First-principles data

## tetragonal (P42/nmc) Hf0.5Zr0.5O2 with Lu on 6.25% of the cation sites and Ta on 6.25% of the cation sites, stress-free, one quasi-random Hf14Zr14Lu2Ta2O64 cell
r²SCAN results
remark: not checked against measurements
min(apc, bpc, cpc): 5.081 Å
intermediate edge length of the pseudocubic cell: 5.086 Å
long-axis lattice parameter of the pseudocubic cell: 5.222 Å

## wurtzite Zn0.67Mg0.33O with Na on 4.17% of the cation sites and compensating vacancies on 2.08% of the O sites, stress-free, one quasi-random Zn30Mg16Na2O47 cell, single domain
HSE06 results
remark: not checked against measurements
piezoelectric tensor element e33: 1.38 C m⁻²
piezoelectric tensor element e31: -0.53 C m⁻²
piezoelectric tensor element e15: -0.40 C m⁻²
substrate-clamped piezoelectric coefficient (e31,f): -1.26 C m⁻²

## amorphous indium gallium zinc oxide with an atomic ratio of In:Ga:Zn = 2:1:1, Ga atom (neighbours O at 1.84, 1.86, 1.86 and 1.87 Å; nearest metal In at 2.94 Å), defect-free, quenched sample 7
HSE06 ΔSCF on r2SCAN geometries results
remark: not checked against measurements; a learned potential made the glass
Ga 2p XPS binding energy shift vs. the mean over Ga atoms in the defect-free film: -0.13 eV

## amorphous SiO2 with 4.1 Si-CH3 groups/nm², surface Si atom (bonded to 3 O, and to C of the adsorbate; 1.2 Å below the adsorbate-free surface's top heavy atom) beside reacted InMe3 (split into C2H6In (on O) and CH3 (on Si)), coverage 0.69 per nm²
r2SCAN on r2SCAN+rVV10 geometries results
remark: one small patch, and a learned potential made the glass; other products may be lower
ground-state Bader charge of Si: 3.13 e
Bader charge on core-ionised Si, counting the hole's positive charge: 3.05 e

## Hf-substitutional Mn in freestanding ML 1T-HfS2
HSE06 results
remark: such values missed their lab check
(0/-) charge transition level above the VBM: 1.00 eV
(0/-) charge transition level below the CBM: 1.18 eV
defect level ε(0/-1) with respect to the vacuum level: -6.06 eV
(-/2-) charge transition level above the VBM: 1.69 eV
(-/2-) charge transition level below the CBM: 0.49 eV
defect level ε(-1/-2) with respect to the vacuum level: -5.37 eV

## gas-phase reaction PMe2(iBu) → PMe2 + iBu
a collision-limit estimate on r2SCAN-D4//PBE0-D3(BJ) results
remark: not checked against measurements
log₁₀ of the upper-bound high-pressure-limit rate coefficient in s⁻¹ at 200 °C: -9.7
log₁₀ of the upper-bound high-pressure-limit rate coefficient in s⁻¹ at 300 °C: -4.5
log₁₀ of the upper-bound high-pressure-limit rate coefficient in s⁻¹ at 400 °C: -0.8

## HfSiO4 in I41/amd, Cu migration by the interstitial mechanism, path: the lowest for long-range travel along one line, charge +2
r²SCAN results
remark: not checked against measurements
barrier height for migration: 0.32 eV
pressure derivative of the migration barrier, dE_m/dP: 0.7 Å3

## Ge DB with Ge_2O backbonding near the SiO2/Ge(001) interface, 0.6 Å into the Ge from interface 1, total charge +1, reaction: Ge-H + H in a bond of the channel → bare Ge + H2
r²SCAN results
remark: one path at one site in one model; an end point may not be fully relaxed; not checked against measurements
E(initial) w.r.t. isolated neutral DB + gas-phase H2 + hole at E_VBM(Ge): 0.18 eV
E(TS) w.r.t. isolated neutral DB + gas-phase H2 + hole at E_VBM(Ge): 0.86 eV

## gaseous SbBr2, name: antimony dibromide
ωB97X-D3(BJ) results
ZPVE: 0.039 eV

## Li2 Mg1 Tl1 in Fm-3m, cubic, r2SCAN structure
LAK + Boltzmann transport with a constant mean free path results
remark: the same calculation in r2SCAN missed its lab check
low-field ordinary Hall constant at 295 K (positive if hole-like): 0.820 ×10⁻¹⁰ m³/C

## molybdenite (MoS2) in P63/mmc, hexagonal, zinc at an interstitial site
HSE06 results
remark: a lower state may be missing; this method missed its lab check on levels
ZPL energy for electron capture by the +2 charge state: 0.87 eV
lattice reorganization energy λ (e⁻ capture, initial q = +2): 0.03 eV
peak photon energy emitted if electron capture by the +2 charge state is radiative: 0.84 eV
PL FWHM (300 K, electron capture, initial charge +2): 0.09 eV

## elementary step Si2H6* → SiH3SiH2* + H* on O-covered Ru(0001) with 11.8 preadsorbed O atoms per nm², 1.02 nm² cell
RPBE//rev-vdW-DF2 results
remark: any barrier to entering the layer is left out
apparent activation energy relative to the gas-phase reactant: 0.60 eV

## isolated neutral Al–W atom pair, lowest electronic state found, spin-unrestricted
scalar-relativistic r2SCAN results
S² expectation value at an internuclear distance of 2 Å: 8.86
S² expectation value at an internuclear distance of 2.2 Å: 8.99
S² expectation value at an internuclear distance of 2.4 Å: 8.78

## Σ3 [1-10] asymmetric tilt grain boundary with (331)/(5 5 11) boundary planes in fcc Ir
RPBE results
remark: not checked against measurements
W_sep (work of separation): 4.26 J m⁻²

## substitutional Mg on one Si site 2.5 Å below the Si-terminated (112) surface of tetragonal MoSi2
RPBE on rescaled rev-vdW-DF2 geometries results
remark: the same calculation in rev-vdW-DF2 missed its lab check on pure metals
Mg_Si defect formation energy with chemical potentials from solid Mg and solid Si: 1.46 eV
impurity segregation energy, E(this site) − E(same site type 4.4 Å deep): -0.01 eV

## cleavage of bromine from surface-bound SiBr2Cl2, with SiBrCl2 and Br both staying adsorbed, on TaSi2(10-12) terminated by silicon
harmonic transition-state theory on rev-vdW-DF2 results
remark: this method missed its lab check on barriers
log₁₀ of the forward rate constant kf (s⁻¹) at 200 °C: 8.9
log₁₀ of the forward rate constant kf (s⁻¹) at 300 °C: 9.6
log₁₀ of the forward rate constant kf (s⁻¹) at 400 °C: 10.0
base-10 logarithm of the per-site reverse rate constant in s⁻¹ at 300 °C and unit coverages: -2.2
log10 of the reactive sticking probability at 300 °C: -3.6

## bare Pt(111), one impact of a neutral 6.8 eV Xe atom, incident at 30° from the normal, on a line that passes 0.97 Å from Pt at the top and 1.60 Å from Pt at the top, slab at 0 K, depths below the host's highest atom, negative above it
r2SCAN molecular dynamics results
remark: one trajectory, not a mean
instantaneous slab kinetic energy (t = 129.1 fs): 1.92 eV
instantaneous slab kinetic energy (t = 165.1 fs): 1.93 eV
instantaneous slab kinetic energy (t = 195.1 fs): 1.38 eV
instantaneous slab kinetic energy (t = 225.1 fs): 1.62 eV
instantaneous slab kinetic energy (t = 285.1 fs): 1.77 eV
instantaneous slab kinetic energy (t = 315.1 fs): 1.92 eV

## a-SiO_x with x = 1.5 (simulation cell: Si44O66), one H2 molecule, at one cell's bottleneck, in a ring of 8 Si and 6 O atoms, centred 2.05 Å from the nearest atom of the undisturbed glass, closest contact H to O 2.05 Å, at the transition state
r2SCAN+rVV10 results
remark: the glass is a bond-switching model
harmonic vibrational frequency of the guest's highest mode with the glass atoms frozen: 4430 cm-1
2nd highest harmonic frequency from the guest-only partial Hessian: 730 cm-1
3rd highest guest harmonic frequency in the frozen-host approximation: 570 cm-1
rigid-host harmonic frequency ω of guest mode 4 (in descending order of frequency): 550 cm-1
rigid-host harmonic frequency ω of guest mode 5 (in descending order of frequency): 330 cm-1

## t-Hf0.5Zr0.5O2:Y (P42/nmc) with 12.5% Y on the cation sublattice and 3.12% charge-compensating V_O on the O sublattice, stress-free, one quasi-random Hf14Zr14Y4O62 cell
HSE06 on r2SCAN+rVV10 geometries results
remark: the same calculation in r2SCAN+rVV10 missed its lab check
energy relative to the polar o-phase (Pca2_1): -11.6 meV per formula unit

## tetragonal (P42/nmc) ZrO2 with Gd on 3.12% of the cation sites, Ga on 3.12% of the cation sites and compensating vacancies on 1.56% of the O sites, stress-free, one quasi-random Zr30GdGaO63 cell
HSE06 on r2SCAN+rVV10 geometries results
remark: not checked against measurements; 4f levels left out
calculated band-gap energy (counting any defect levels): 5.7 eV

## bare W(110) surface, trimethylamine adsorbed, 1.13 nm² cell
r2SCAN+rVV10 results
molecular adsorption energy (negative if bound): -1.43 eV

## attack of F⁻(aq) that cleaves the Zr–O linkage in Zr(OH)3–OSi(OH)3 (a molecular model of zirconium silicate), 3 further explicit waters, etchant at 1 mol/L, a path on which the metal first binds the new group
ωB97M-V/SMD//B3LYP-D4 results
remark: this method missed its lab check; the metal has fewer neighbors than in many solids, so may react far more easily than its film; the metal may hold too few waters; ωB97M-V's barriers on metals are below measured ones; forms with a further bridge, which can be much lower, were left out
gas-phase electronic contribution to the activation free energy at 25 °C: 25.1 kJ mol⁻¹
continuum solvation correction ΔΔG_solv to the free-energy barrier at 25 °C: 27.2 kJ mol⁻¹
ZPE contribution to ΔG‡ at 25 °C: -3.0 kJ mol⁻¹
ΔH_therm contribution to ΔG‡(25 °C): -2.7 kJ mol⁻¹
entropic contribution (−TΔS‡) to the Gibbs free energy of activation at 25 °C: 4.1 kJ mol⁻¹

## InMe3 adsorbed on hydroxylated bixbyite Y2O3(111), with 3.1 bridging OH per nm², coverage 0.52 per nm², intact
RPBE-D3//r2SCAN+rVV10 results
remark: not checked against measurements
ΔE_ads (negative means binding): -1.54 eV

## pre-reaction complex of the gas-phase silylation RuF5 + SiH4 → Ru(SiH3)F4 + HF, quartet
ωB97X-D3(BJ) results
entropy difference ΔS vs. free reactants (298 K, 1 bar): -133.4 J/(mol K)
r(Ru–H) for the extra bond linking the two reactants: 1.83 Å
Mayer bond order of the additional Ru–H bond between the two reactants: 0.35
Hirshfeld fragment charge (first reactant): -0.21 e
integrated spin density on the atoms of reactant 1: 3.01